[HSE06 on r2SCAN geometries] amorphous oxide of Ga and Zn in the atomic ratio 1:1, Ga atom (bonded to 4 O; 3.85 Å from the defect) (the higher in coupling of 2 such) at an O vacancy (charge +2; the missing O was bonded to 1 Ga and 3 Zn; nearest metals Ga at 2.1 Å, Zn at 2.7 Å, Zn at 2.8 Å, Zn at 2.9 Å and Ga at 3.2 Å) (remark: such values missed their lab check; a learned potential made the glass; includes a lasting rearrangement of the glass): NQCC C_Q for Ga-71 = 18.8 MHz
[r2SCAN with HSE06 band edges] ordered Ga₀.₈₇₅Al₀.₁₂₅As in F4̄3m, Mn in an interstitial position, atomically ordered alloy, each species in equilibrium with its pure elemental phase (remark: a lower state may be missing; not checked against measurements): E_form (EF at midgap) = 1.62 eV, equilibrium charge state for a mid-gap Fermi level = 2 e
[DFT-PBEsol] dimerized Ge(100)-(2×1) slab with one Ge–SH and one Ge–H bond per dimer (all Ge–SH on the same side of the row), band of the bend of SH bonded to Ge (one mode per cell) at the reacting site after the step S-H* + MoO2Cl2 → S-MoO2Cl* + HCl, lateral cell size 1.3 nm² (remark: not checked against measurements; the product may have lower forms; rough, from few k-points): per-cell infrared absorption intensity summed over x and y in the surface plane = 130 km/mol
[ωB97X-D3(BJ)] reactant-side complex (gas-phase protolysis, Ru(CH₃O)F₄ + CH₃OH → Ru(CH₃O)₂F₃ + HF), spin quartet: H-F bond distance (bond that forms during the reaction) = 2.35 angstrom, MBO(H–F) for the bond formed during the reaction = 0.00